Computed values

According to optB86b-vdW, the V_P^{0} defect (site 2 of 6) in GaAl6P6As (#160) (42-atom host supercell) (remark: doubtful) has a total spin magnetic moment of the cell of 0.366 μB and a maximum site-projected spin moment of 0.043 μB. At the vdW-DF2 level, the I_Te defect (next to 2 Hf and 1 Zr) in Hf3ZrS5Te3 (#6) (substitution level 1/6) (remark: doubtful) shows a total spin magnetic moment of the cell of 0.009 μB and a maximum site-projected spin moment of 0.002 μB. According to vdW-DF2, the H_O defect (site 1 of 3) in Sr2Zr3O8 (#12) (substitution level 1/16) has a total spin magnetic moment of the cell of 0.976 μB and a maximum site-projected spin moment of 0.274 μB. At the HSE12s level, Cl substituting for S (6-fold site) in RaCrS2 (P4/nmm) (1 in 16) shows a total spin magnetic moment of the cell of 33 μB and a maximum site-projected spin moment of 3.861 μB. According to DFT (LDA), the Re_Ge defect in α-GeSe (#62) (substitution level 1/16) has a total spin magnetic moment of the cell of 1 μB and a maximum site-projected spin moment of 0.617 μB. At the DFT-PBEsol level, the V_Hf^{0} defect in NaAu3HfTe4 (#215) (36-atom host supercell) (remark: doubtful: the moment doesn't fit the electron count, so bands are partly filled on this k-mesh) shows a total spin magnetic moment of the cell of 1.064 μB and a maximum site-projected spin moment of 0.086 μB. At the DFT-PBEsol level, the Cd_Al defect (site 1 of 5) in Ga3Al5N7P (#156) (substitution level 1/15) (remark: doubtful) shows a total spin magnetic moment of the cell of 0.119 μB and a maximum site-projected spin moment of 0.024 μB. According to DFT-PBEsol, the V_Pd^{0} defect in K2PdO2 (#36) (30-atom host supercell) has a total spin magnetic moment of the cell of 2 μB and a maximum site-projected spin moment of 0.321 μB. According to HSE12s, the Zn_Al defect in Sr2FeAlO6 (#123) (substitution level 1/4) (remark: doubtful) has a total spin magnetic moment of the cell of 15.78 μB. According to rev-vdW-DF2, the O_i^{0} defect in PbC4O4 (#141) (36-atom host supercell) has a total spin magnetic moment of the cell of 1.999 μB and a maximum site-projected spin moment of 1.288 μB. At the rVV10 level, a neutral H vacancy (site 1 of 2) in CaP2O4H4 (C2/c) (66-atom cell) shows a total spin magnetic moment of the cell of 1 μB and a maximum site-projected spin moment of 0.127 μB. At the r2SCAN+D4 level, Bi2CN17 (#1) (close dopant pair) shows a total spin magnetic moment of the cell of 2 μB and a maximum site-projected spin moment of 0.493 μB. According to DFT-PBEsol, the V_Na^{0} defect (14-fold site) in Na5Co2S4Br (#107) (36-atom host supercell) (remark: doubtful) has a total spin magnetic moment of the cell of 0.005 μB and a maximum site-projected spin moment of 1.795 μB. According to HISS, the Pb_Cr defect in CrN (#139) (substitution level 1/16) has a total spin magnetic moment of the cell of 3.044 μB and a maximum site-projected spin moment of 2.663 μB. At the DFT-PBEsol level, the V_Sc^{0} defect (site 2 of 2) in LiSc2NbO6 (#146) (40-atom host supercell) shows a total spin magnetic moment of the cell of 1 μB and a maximum site-projected spin moment of 0.547 μB. At the AM05 level, Ti substituting for Ba in BaZrO3 (I4/mcm) (1 in 6) shows a total spin magnetic moment of the cell of 2 μB and a maximum site-projected spin moment of 1.491 μB. At the DFT-r2SCAN level, Ga substituting for Zn in ZnAl2Te4 (P-42m) (1 in 4) shows a total spin magnetic moment of the cell of 0.926 μB and a maximum site-projected spin moment of 0.212 μB. According to GAM, the Mo_Sn defect in chalcopyrite CdSnP2 (#122) (substitution level 1/8) has a total spin magnetic moment of the cell of 1.997 μB and a maximum site-projected spin moment of 1.451 μB. According to DFT-r2SCAN, the Ge_Se^{0} defect (site 1 of 4) in KLaGeSe4 (#4) (28-atom host supercell) has a total spin magnetic moment of the cell of 2 μB and a maximum site-projected spin moment of 0.564 μB. According to vdW-DF-cx, the Cu_Mg defect in MgZn2Se3 (#119) (20% Cu doping) (remark: doubtful: the moment doesn't fit the electron count, so bands are partly filled on this k-mesh) has a total spin magnetic moment of the cell of 0.821 μB and a maximum site-projected spin moment of 0.245 μB. According to DFT-PBEsol, the F_i^{0} defect in InCrGaF6 (#5) (27-atom host supercell) has a total spin magnetic moment of the cell of 11 μB and a maximum site-projected spin moment of 3.167 μB. According to r2SCAN+rVV10, the Se_Cl defect in Ba4As2ClI (#10) (substitution level 1/4) has a total spin magnetic moment of the cell of 1 μB and a maximum site-projected spin moment of 0.347 μB. According to DFT-r2SCAN, the Ba_K defect in KFeFCl2 (#123) (substitution level 1/6) (remark: doubtful) has a total spin magnetic moment of the cell of 0.000 μB and a maximum site-projected spin moment of 3.418 μB. According to DFT (LDA), the Sb_In^{0} defect (site 1 of 3) in In3Ga4AlSb8 (#8) (48-atom host supercell) (remark: doubtful: the moment doesn't fit the electron count, so bands are partly filled on this k-mesh) has a total spin magnetic moment of the cell of 0.594 μB and a maximum site-projected spin moment of 0.085 μB.